At the HSE06 level, calcium hopping between interstitial positions in wurtzite gallium nitride (path: the lowest for long-range travel within one plane, charge +2) (remark: not checked against measurements) shows a lowest principal value of the elastic dipole difference, saddle point minus orientation-averaged ground state (positive = expansive) of -6.6 eV, a middle eigenvalue of ΔP = P_saddle − ⟨P_ground state⟩, with ⟨ ⟩ the average over orientations (positive for lattice expansion) of -6.4 eV and a highest principal value of the activation elastic dipole tensor (saddle point minus orientation-averaged ground state, positive for expansion) of 20.2 eV.
According to rev-vdW-DF2, BHCl on Mo(110) has a shortest B-Mo distance (adsorbate B, surface Mo) of 2.13 angstrom, a shortest H-Mo distance (adsorbate H, surface Mo) of 1.95 angstrom, a shortest Cl-Mo distance (adsorbate Cl, surface Mo) of 2.75 angstrom, a length of the B–H bond in the adsorbed state of 1.28 angstrom and a length of the B–Cl bond in the adsorbed state of 1.82 angstrom.
According to RPBE, lanthanum-on-silicon-site plus silicon monovacancy pair in LaSi2 (lanthanum disilicide) [I41/amd, no. 141] (remark: not checked against measurements) has a pair binding energy for Si vacancy and La on Si's site (positive means attraction) of 2.13 eV.
At the r2SCAN level, Si substituting for Mo at the coincidence interface of tetragonal MoSi2(110) with Si-terminated 3C-SiC(111) (most stable site, one antisite atom per 0.71 nm², matched at 4:9 surface cells, rotated by 0.1°, SiC strained by -2% and -2.3%) (remark: an idealized interface, with no sites tried inside the SiC) shows a nearest-neighbor Si-Si separation around the Si antisite of 2.44 angstrom, a nearest-neighbour Si-Mo distance of the antisite atom of 2.84 angstrom, a Bader charge of the antisite Si atom of -0.26 e and a Voronoi polyhedron volume, Si antisite of 15.4 Å3.
At the r2SCAN level, Ta [Im-3m] (in uniaxial strain normal to (110), lateral lattice held) (remark: past the first instability in r2SCAN) shows a σ_true (tension, ε = 27%) of 35.8 GPa, a σ_true (tension, ε = 30%) of 36.3 GPa, a σ_true (tension, ε = 33%) of 36.4 GPa, a σ_true (tension, ε = 36%) of 36.1 GPa and a σ_true (tension, ε = 39%) of 35.5 GPa.
At the CCSD(T)//PBE0-D3(BJ) level, the gas-phase reaction TiEt4 + H2O → TiEt3(OH) + C2H6 (remark: not checked against measurements) shows a 298 K reaction enthalpy of -182.6 kJ mol⁻¹.
At the B2GP-PLYP-D3(BJ)//ωB97X-D3(BJ) level, the reaction CH2=NH(g) → H2CN(g) + H(g) (parent molecule: methanimine) (remark: not checked against measurements) shows a bond dissociation energy D_0 of 3.65 eV.
According to G0W0 from r2SCAN + r2SCAN+rVV10 relaxation energies, Hf on W's site in 2H-WS2 [P63/mmc] (remark: spin-orbit coupling matters here, and is left out; less sure for a partly filled d or f shell; not converged with the cell's size; not checked against measurements) has a (0/−1) acceptor level above the valence band of 0.32 eV and a (−1/−2) double acceptor level above the valence band of 0.82 eV.